First-principles data

hexagonal Ru in P6₃/mmc, foreign Mo atom on the (0001) crystal face, (011̄9) vicinal slab, no reconstruction, alternating A/B steps, avg. terrace width 10.5 Å, step type: B (close-packed, triangular microfacet), 1 Mo per 8.1 Å of step, site: step-edge Ru (substitutional)
functional: r2SCAN+rVV10 on rescaled PBEsol geometries
Mo site moment, m(Mo): 0.0 Bohr magnetons

bare Mo(110), surface Mo atom (bonded to H and 10 Mo, and to C and Al of the adsorbate; 0.2 Å above the adsorbate-free surface's top heavy atom) beside intact adsorbed AlMe2(OiPr), coverage 0.89 per nm²
functional: r2SCAN+rVV10
remark: at best metastable, as a reacted form is lower
interatomic distance between bonded Mo and H atoms: 2.15 Å
minimum bond distance r_min(Mo–Mo): 2.70 Å
maximum bond distance r_max(Mo–Mo): 3.22 Å
d(Mo–C_ads): 2.42 Å
d(Mo–Al_ads): 2.84 Å

pair of neutral Ag and Pt atoms in vacuum, lowest-energy electronic solution found, head-on encounter, energy as ECM
functional: scalar-relativistic Hartree-Fock
remark: not checked against measurements
r_min at 300 eV: 0.986 Å
r_min at 1000 eV: 0.745 Å
r_min at 3000 eV: 0.548 Å

wurtzite Al₀.₇₅Sc₀.₂₅N doped with 8.33% Ga on the cation sites, (0001) film, -1% biaxial strain, Al₃₂Sc₁₂Ga₄N₄₈ SQS cell, homogeneous polarization switching via the h-BN-like structure
functional: HSE06 on r2SCAN+rVV10 geometries
computed band-gap energy (at the transition state): 2.95 eV

IrI on the Al/Ir-terminated (110) surface of IrAl
functional: rev-vdW-DF2
remark: this method missed its lab check
formation energy referenced to solid Ir and gas-phase HI and H₂: -0.26 eV

TiN in Fm-3m, Ni on Ti's site, rich limits set by the pure elements or spontaneous vacancies, ignoring other compounds
functional: PBEsol on r2SCAN geometries
remark: not checked against measurements; may not be converged with the cell's size
dissolution energy of Ni from bulk Ni (Ti-rich): 3.80 eV
dissolution energy of Ni from bulk Ni (N-rich): 1.27 eV

gas-phase dissociative ionization e⁻ + Ge(O)Me2 → GeMe2 + O⁺ + 2 e⁻
functional: ωB97M-V//ωB97X-D3(BJ)
remark: not checked against measurements; a structure keeps a stray imaginary mode
thermodynamic threshold energy at 0 K: 18.45 eV

*CH₃CH₂CH₂CH₃ → *CH₃CH₂CH₂CH₂ + *H on RuAl(100) (Al-terminated)
functional: rev-vdW-DF2
remark: not checked against measurements
ΔE of reaction with adsorbates at infinite separation: 0.10 eV

polar orthorhombic ZrO₂ (space group 29) with a cation-site Ti fraction of 6.25%, (001) film, -3% biaxial strain, one Zr₃₀Ti₂O₆₄ SQS
functional: r2SCAN+rVV10
Z*(Ti), mean: 5.25 e
Z*(Zr), mean: 5.40 e
Z*(O), mean: -2.70 e

diamond cubic Si in Fd3̄m, Al_Si–Oᵢ complex, charge 0, spin 1/2, about Cs symmetry, nucleus: Si with 3 Si at 2.32 to 2.35 Å and 1 Al at 2.39 Å, 4.17 Å from the atom with the most spin, mean of 2 alike
functional: DFT-HSE06
remark: this charge is never the stable one; probably depends on the cell's size; sensitive to the k-mesh; the isotropic part lacks core polarization
²⁹Si isotropic hyperfine coupling constant: -7.25 MHz
b(²⁹Si) (A∥ = a + 2b): -4.65 MHz

Si(OH)₃(NHBH₂) + HF reaction yielding BH₂(NH₂) + SiF(OH)₃ in water, purely implicit solvation in pure water, undissociated molecules at 1 M
functional: LC-ωPBE-D3(BJ)/SMD//B3LYP-D4
remark: ωB97M-V favors borates' fluorination far too much, to judge by measurements; the continuum hydrates HF too weakly
reaction free energy at 25 °C: -88.7 kJ/mol

CO adsorbed on Co-precovered (2.7 nm⁻²) Si-terminated CoSi₂(111), supercell area of 1.12 nm²
functional: rev-vdW-DF2
remark: this method missed its lab check on clean surfaces; the program warned about an electronic state
adsorption energy ΔE_ads (exothermic negative): -2.08 eV
adsorption energy relative to that on the clean surface (positive = destabilized): -0.55 eV

4-layer stack of H-MoTe2 in AbA BcB CbC BaB stacking, site order: bottom to top, uppercase = anion
functional: r2SCAN+rVV10
remark: not checked against measurements
interlayer binding energy per interface: 21.96 meV/Å^2
ΔV (top vacuum − bottom vacuum): -104.2 mV
out-of-plane 2D polarization (positive upward): -0.923 pC/m

CH₂C(OH)CHCO* → CH₂C(O)CHCO* + H* on Rh(111)
functional: r2SCAN+rVV10//rev-vdW-DF2
remark: not checked against measurements; the slab's lower magnetic state isn't used
ΔE of reaction with adsorbates at infinite separation: -0.29 eV

amorphous In-Ga-O with In:Ga = 3:1, O atom (bonded to 3 In and 1 Ga at 1.83 to 2.55 Å), quenched structure 1, no defects
functional: r2SCAN with semicore states
remark: such values missed their lab check; a learned potential made the glass
¹⁷O QCC (C_Q): 2.09 MHz

Si(OH)₃(CH₃)(aq) + H₃PO₄(aq) → Si(OH)₂(CH₃)(OP(O)(OH)₂)(aq) + H₂O(aq), purely implicit solvation in pure water, undissociated molecules at 1 M
functional: PBE0-D3(BJ)/SMD//B3LYP-D4
remark: checked against only a few measurements
reaction free energy at 25 °C: -0.5 kJ/mol

gas-phase ion-pair formation e⁻ + GaMe2(CH2tBu) → GaMe2⁻ + CH2tBu⁺ (rearranged) + e⁻
functional: B2GP-PLYP-D3(BJ)//ωB97X-D3(BJ)
remark: not checked against measurements
thermodynamic threshold energy at 0 K: 8.63 eV

hydroxylated α-Al2O3(0001), with 15.3 bridging OH per nm², Ge atom (bonded to 2 Cl, and to O of the surface) of intact adsorbed GeCl2, coverage 0.73 per nm²
functional: r2SCAN+rVV10
minimum Ge–Cl bond length: 2.29 Å
longest Ge-Cl bond distance: 2.32 Å
distance from adsorbate Ge to the bonded surface O atom: 2.05 Å
vertical distance above the highest heavy atom of the adsorbate-free surface: 2.1 Å

initially clean W(110) with 1.2 F atoms added per nm², recoil ejection of F from the surface, single trajectory, topmost F bonded to 2 W atoms of the slab and given 5.294 eV of kinetic energy along the outward normal, 0.85 nm² supercell, T = 0 K
functional: r2SCAN molecular dynamics
remark: the fragment may still share charge with the slab where its flight was stopped
sphere-integrated magnetic moment on the F after 7.59 fs: 0.00 Bohr magnetons
sphere-integrated magnetic moment on the F after 16.44 fs: 0.00 Bohr magnetons
sphere-integrated magnetic moment on the F after 25.37 fs: 0.00 Bohr magnetons
sphere-integrated magnetic moment on the F after 38.54 fs: 0.00 Bohr magnetons
sphere-integrated magnetic moment on the F after 54.14 fs: 0.45 Bohr magnetons

bare TiN(100) versus amorphous SiO2 with 4.1 OH per nm², initial uptake of tricarbonyl(cycloheptatriene)molybdenum after the inhibitor acetic acid (100 Pa; a layer with a one-molecule gap in each cell wherever it stays), precursor at 10 Pa
functional: transition-state theory on r2SCAN+rVV10 (no better than guessing on published processes)
remark: this method missed its lab check on sticking probabilities; first steps on ideal surfaces, not a film's selectivity; one patch of a glass that a learned potential made; the limits are for a further step that takes 1 s or no time; the slab has a lower form; this approach missed its lab check on selectivity; uptake on SiO2 may be too high; uptake on TiN(100) is rough
lower-bound log₁₀ uptake-rate ratio, TiN(100)/SiO₂, at 150 °C: -5.3
lower-bound log₁₀ uptake-rate ratio, TiN(100)/SiO₂, at 250 °C: -6.8
upper estimate of the log10 relative uptake rate, TiN (100) versus SiO₂, at 150 °C: 9.9
upper estimate of the log10 relative uptake rate, TiN (100) versus SiO₂, at 250 °C: 8.6

wurtzite AlN with Zr on 6.25% of the cation sites and compensating vacancies on 2.08% of the cation sites, (0001) film at -1% biaxial strain, one quasi-random Al44Zr3N48 cell, single domain
functional: r2SCAN+rVV10
remark: this method missed its lab check
d33,f (clamped film, out-of-plane): 5.88 pm/V

interstitial H in amorphous In-Zn oxide (In:Zn = 1:1), 162-atom sample no. 3, Fermi level at the conduction band minimum, against ½H2
functional: DFT-r2SCAN
remark: a learned potential made the glass; not checked against measurements
E_form (q = +1, most stable site): -1.42 eV
defect formation energy at the lowest-energy site (q = -1, only the hydride counted for q = -1): 1.39 eV

Ca-doped Al₀.₇₅Sc₀.₂₅N in the planar-constrained layered hexagonal phase (18.8% cation substitution, compensating vacancies at 6.25% of N sites), zero stress, one Al₂₇Sc₁₂Ca₉N₄₅ special quasirandom structure (SQS)
functional: r2SCAN+rVV10
Al effective coordination number: 4.0
average first-shell bond length of Al: 1.950 Å
Ca effective coordination number: 4.4
average first-shell bond length of Ca: 2.321 Å
Sc effective coordination number: 4.6
average first-shell bond length of Sc: 2.120 Å

4H-SiC in P63mc, P on Si's site next to a vacancy of C, 4H polytype, charge +2, spin 1/2, on the quasi-cubic site of C and the quasi-cubic site of Si, about C3v symmetry, nucleus: Si with 4 C at 1.87 to 1.93 Å, 3.05 Å from the atom with the most spin, mean of 3 alike
functional: DD-PBE0 on HSE06 geometries
remark: the isotropic part lacks core polarization
²⁹Si isotropic hyperfine coupling constant: -23.3 MHz
b(²⁹Si) (A∥ = a + 2b): -3.77 MHz